DFT results

## CaAg2GaAl (Imm2)
r²SCAN results
interband ε2 at 3 eV: 6.8
interband ε2 at 5 eV: 5.2

## Fe3Mo2B2 (#65)
r²SCAN results
interband ε2 at 3 eV: 19
interband ε2 at 5 eV: 10